According to TM, a freestanding sheet of Zr2SSe2Te (Cm) (1 layer thick) (remark: doubtful: it includes the strain energy of another functional's geometry) has a heat of formation of -1.3 eV per atom.
According to vdW-DF-cx, Ga2AlAsTe3 (Cm) (remark: doubtful: it includes the strain energy of another functional's geometry) has a heat of formation of -0.3 eV per atom.
At the HSE06 level, Ti2FeIr2PdZnGa (I212121) (remark: doubtful: it includes the strain energy of another functional's geometry) shows a heat of formation of -0.7 eV per atom.
At the SevenNet-l3i5 (machine-learned potential) level, delta-FeAl3Si2 (Pbcn) shows a heat of formation of -0.3 eV per atom.
At the r2SCAN level, lanthanum lutetium oxide (R-3) shows a heat of formation of -3.8 eV per atom.
According to rVV10, a freestanding sheet of W2SeTe3 (Pmc21) (1 layer thick) has a heat of formation of 0.0 eV per atom.
At the OFR2 level, Rh2NiAl3 (P4/mmm) (remark: doubtful: it includes the strain energy of another functional's geometry) shows a heat of formation of -0.9 eV per atom.
At the r2SCAN level, SrIrSi (P213) shows a heat of formation of -0.8 eV per atom.